At the rev-vdW-DF2//r2SCAN+rVV10 level, the reaction Mn* + 2 Cl* + 2 CH3CN(g) → Mn vacancy + MnCl2(CH3CN)2(g) at a top Mn atom (originally bonded to 5 Cl) on MnCl$_{2}$ surface with (10$\bar{1}$4) orientation (1.58 nm² cell) (remark: not checked against measurements) shows a ΔE$_{rxn}$ per atom removed (overall reaction) of 0.86 eV.
At the PBEsol ΔSCF on r2SCAN+rVV10 geometries level, an N atom (in H3N2; bonded to 2 H and N, and to Ga of the surface) of the adsorbed product of the step N2H4 → NHNH2* + H* (N2H4 dissociates at a bond to H) on bare (110) face of GaAs (coverage 0.74 per nm²) (remark: its lab check passed, but had no case like this; the product may have lower forms) shows a N 1s binding energy (referenced to the vacuum level of the adsorbate-free surface, calibrated to one measured line) of 405.27 eV.
At the r2SCAN ΔSCF on r2SCAN+rVV10 geometries level, a C atom (bonded to 3 H and C) of intact adsorbed BuSH on bare (0001)-oriented cobalt surface (coverage 1.19 per nm²) (remark: its lab check passed, but had no case like this; at best metastable, as a reacted form is lower; the hole is probably overscreened in this small cell) shows a C 1s binding energy (referenced to the Fermi level, calibrated to one measured line) of 284.98 eV.
At the r2SCAN on r2SCAN+rVV10 geometries level, 2H-MoTe$_{2}$:Se (P63/mmc, [Se] = 5.4×10²⁰ cm⁻³, 2.08% of Te sites) (bulk layered crystal, periodic array of neutral dopants, at the undoped r2SCAN+rVV10 lattice, no spin-orbit coupling) (remark: not checked against measurements) shows a conduction band velocity normalized to the undoped band's at the level one electron per dopant would reach (corrected for the dopant array's band folding) of 0.99, a fraction of spectral weight remaining in the unfolded conduction band at the one-electron-per-dopant filling level of 97 %, a site-projected CB weight on Se (at the filling level for 1 electron/dopant) of 0.4 % and a host CB weight on the substitution site before doping (at E$_{F}$ for one electron per dopant) of 0.5 %.
At the PBEsol (partly with r2SCAN force constants) + T-matrix and Boltzmann transport level, interstitial Cl in 4H-silicon carbide (4H polytype, charge +1, no free-carrier scattering, averaged over directions) (remark: the same calculation in r2SCAN missed its lab check on dopants that give free carriers; the defect's scattering is probably a little low) shows a κ$_{lat}$(300 K) at a defect concentration of 1×10¹⁷ cm⁻³ of 424 W m-1 K-1, a phonon heat conductivity for 1 × 10¹⁸ defects per cubic centimetre at 300 K of 411 W m-1 K-1, a κ$_{L}$ at 300 K with 1 × 10¹⁹ defects/cm³ of 343 W m-1 K-1, a lattice contribution to the thermal conductivity at 300 K with 1 × 10²⁰ defects per cm³ of 198 W m-1 K-1 and a lattice thermal conductivity (LTC) with 1 × 10^21 defects/cm^3 at T = 300 K of 90.3 W m-1 K-1.
At the DFT-r2SCAN level, the Ru_Cu-O_i pair in copper dialuminide in I4/mcm (θ phase structure, 96-site supercell) (remark: not checked against measurements) shows a binding energy of the lowest-energy configuration found (positive = attractive) of 0.124 eV.
At the optB88-vdW on rev-vdW-DF2 geometries level, an ordered monolayer of the carboxylic acid C7H6O2 (R-COOH → RCOO* + ½ H2, R = phenyl) on bare WC(0001), ending in W (3.9 molecules per nm², 2 per cell) (remark: not checked against measurements; noisy by about 0.05 eV) shows a work function Φ of the uncoated substrate of 5.10 eV.
According to DFT-HSE06, Ti on Hf's site next to a vacancy of O in HfO2 in Pca21 (charge +1, spin 1/2, on the O site with 4 Hf at a mean 2.18 Å, about C1 symmetry, nucleus: O with 2 Hf at 2.03 to 2.09 Å and 1 Ti at 2.04 Å, 2.04 Å from the atom with the most spin) (remark: the electron may be partly the host's own) has a ¹⁷O Fermi contact term of 2.24 MHz, an axial component of the ¹⁷O hyperfine tensor, (A∥ − A$_{iso}$)/2 of -2.28 MHz, a nuclear quadrupole coupling constant of ¹⁷O of 1.49 MHz, an electric field gradient asymmetry parameter of 0.77, a net unpaired spin inside the atomic Voronoi polyhedron of 0.015 electrons and a p-orbital spin population in the atom's PAW sphere of 0.001 electrons.
According to RPBE ΔSCF on r2SCAN+rVV10 geometries, a C atom (bonded to H, N and C, and to Pt of the surface; one of 2 alike) of intact adsorbed pyridine on bare (111)-oriented platinum surface (coverage 0.94 per nm²) (remark: its lab check passed, but had no case like this) has a C 1s binding energy (referenced to the Fermi level, calibrated to one measured line) of 284.91 eV.
According to ωB97M-V/SMD//B3LYP-D4, the aqueous cleavage of the Si-C bond of SiF3-CH2SiH3 (a cluster model of SiC or SiCO) by water (helped by NH3) (3 further explicit waters, etchant at 1 mol/L, associative path) (remark: this method missed its lab check) has a reactant-complex free energy at 25 °C, referenced to the free reactants of 31.2 kJ/mol, a Gibbs energy of activation for TS1 measured from the separated reactants (Si-O formation and H transfer, 25 °C) of 32.1 kJ/mol, a ΔG of the adduct intermediate with respect to the separate reactants at 25 °C of -17.9 kJ/mol, a Gibbs energy of the second transition state relative to the separated reactants, Si–O forms, Si–C breaks and H transfer, 25 °C of 117.2 kJ/mol and a Gibbs free energy change from the separated reactants to the product complex at 25 °C of -113.8 kJ/mol.
At the DFT-r2SCAN level, F on O's site next to interstitial H in alpha-SnO in P4/nmm (charge 0, C2 but nearly C2v symmetry, local vibrational mode: the 3rd highest of 3) shows a vibrational frequency in the harmonic approximation of 632 cm⁻¹.
At the DFT-PBEsol level, the band of the antisymmetric Si-H stretch of SiH2 bonded to two O (one mode per cell) at the reacting site after the step O-SiH2(NEt2)* + H2O → O-SiH2(OH)* + HNEt2 (earlier: SiH2(NEt2)2 binds at O-H and loses NEt2 as HNEt2) on amorphous InGaZnO$_{4}$ with a surface OH density of 6.9 nm⁻² (1.2 nm² cell) (remark: not checked against measurements; one small patch, and a learned potential made the glass; the product may have lower forms) shows an IR intensity per cell with the field normal to the surface of 59 km/mol.